Simulation summary

At the dielectric-dependent range-separated hybrid r2SCAN level, Sn_Si in free-standing monolayer MoSi2N4 (remark: such values missed their lab check) shows a transition level above valence band (0/-1) of 1.35 eV, a transition level below conduction band (0/-1) of 1.50 eV and a transition level relative to the vacuum level (0/-1) of -4.68 eV.
According to HSE06, the hydrogen interstitial adjacent to arsenic incorporated on the nitrogen sublattice in wurtzite GaN (spin magnetic moments of 1 and 0 μB in charge states 0 and -1, respectively, metastable in charge state 0) (remark: one charge is never the lowest (negative U)) has a transition level above valence band (0/-1) of 1.71 eV and a transition level below conduction band (0/-1) of 1.51 eV.
According to PBEsol on r2SCAN geometries, Ru interstitial in hydrogenated amorphous silicon carbonitride (a-SiCN:H, 39 at.% H) (ensemble mean over amorphous models, lowest-energy site in each) (remark: not checked against measurements; the glass is a bond-switching model; this method may prefer other sites) has a transition level above valence band (0/-1) of 2.88 eV.
At the DD-RSH-CAM level, interstitial Ta in zinc-blende CdS [F-43m] (remark: a lower state may be missing; spin-orbit coupling matters here, and is left out; less sure for a partly filled d or f shell; this method missed its lab check) shows a transition level above valence band (+4/+3) of 1.34 eV, a transition level below conduction band (+4/+3) of 1.34 eV, a transition level above valence band (+3/+2) of 1.82 eV, a transition level below conduction band (+3/+2) of 0.86 eV, a transition level above valence band (+2/+1) of 2.14 eV and a transition level below conduction band (+2/+1) of 0.54 eV.
At the dielectric-dependent range-separated hybrid r2SCAN level, an adatom of Pt on free-standing monolayer arsenene (buckled honeycomb) (remark: depends on the cell's size; a charge is only barely stable; such values missed their lab check) shows a transition level above valence band (-1/-2) of 3.08 eV, a transition level below conduction band (-1/-2) of 0.00 eV and a transition level relative to the vacuum level (-1/-2) of -3.21 eV.
At the DD-RSH-CAM level, Cd on Al's site in CuAu-ordered GaAlAs2 [P-4m2] (an ordered alloy) (remark: may be too deep; this method missed its lab check) shows a transition level above valence band (0/-1) of 0.27 eV and a transition level below conduction band (0/-1) of 1.76 eV.
According to HSE06, N on O's site next to a vacancy of O in MgO [Fm-3m] (in its lowest form at each charge) (remark: not checked against measurements) has a transition level above valence band (0/-1) of 4.32 eV, a pressure coefficient of the transition level's height above the valence band (0/-1) of 8 meV/GPa and a pressure coefficient of the transition level's depth below the conduction band (0/-1) of 56 meV/GPa.
At the HSE06 level, F on O's site next to a vacancy of O in HfO2 [Pca21] (in its lowest form at each charge) (remark: not checked against measurements) shows a transition level above valence band (0/-1) of 5.29 eV, a pressure coefficient of the transition level's height above the valence band (0/-1) of 11 meV/GPa and a pressure coefficient of the transition level's depth below the conduction band (0/-1) of -3 meV/GPa.
At the HSE06 level, O_Se in free-standing monolayer GaSe (remark: depends on the cell's size; such values missed their lab check) shows a transition level above valence band (0/-1) of 2.93 eV, a transition level below conduction band (0/-1) of -0.08 eV and a transition level relative to the vacuum level (0/-1) of -3.38 eV.
According to rev-vdW-DF2, Se-site Ag in free-standing 2H-MoSe2 single layer (remark: such values missed their lab check) has a transition level above valence band (+1/0) of 0.47 eV, a transition level below conduction band (+1/0) of 1.03 eV, a transition level relative to the vacuum level (+1/0) of -5.07 eV, a transition level above valence band (0/-1) of 1.33 eV, a transition level below conduction band (0/-1) of 0.16 eV and a transition level relative to the vacuum level (0/-1) of -4.20 eV.
At the HSE06 on r2SCAN geometries level, an interstitial Mg in 42% H a-SiC:H (ensemble mean over amorphous models, lowest-energy site in each) (remark: not checked against measurements; the glass is a bond-switching model) shows a transition level above valence band (+2/0) of 0.99 eV.
At the DD-RSH-CAM level, the nickel interstitial in anatase (TiO2) (remark: a lower state may be missing; less sure for a partly filled d or f shell; this method missed its lab check) shows a transition level above valence band (+4/+2) of 1.37 eV and a transition level below conduction band (+4/+2) of 3.29 eV.
According to DD-r2SCAN, rhenium incorporated on the silicon sublattice in β-Si3N4 (spin magnetic moments of 2 and 1 μB in charge states +1 and 0, respectively) has a transition level above valence band (+1/0) of 2.73 eV and a transition level below conduction band (+1/0) of 4.22 eV.
At the DD-r2SCAN level, a sulfur divacancy in zinc-blende ZnS [F-43m] (ground-state configuration in each charge state) (remark: not checked against measurements) shows a transition level above valence band (0/-2) of 3.14 eV, a pressure coefficient of the transition level's height above the valence band (0/-2) of -39 meV/GPa and a pressure coefficient of the transition level's depth below the conduction band (0/-2) of 101 meV/GPa.
According to HSE06, C_S in free-standing puckered monolayer SnS (remark: an unsure charge correction; such values missed their lab check) has a transition level above valence band (+2/+1) of 0.30 eV, a transition level below conduction band (+2/+1) of 1.93 eV and a transition level relative to the vacuum level (+2/+1) of -4.91 eV.
At the HISS level, the chlorine interstitial adjacent to a silicon vacancy in c-Si (spin magnetic moments of 0 and 1 μB in charge states +1 and 0, respectively) (remark: may be a broken-symmetry spin state; this method missed its lab check) shows a transition level above valence band (+1/0) of 0.92 eV and a transition level below conduction band (+1/0) of 0.50 eV.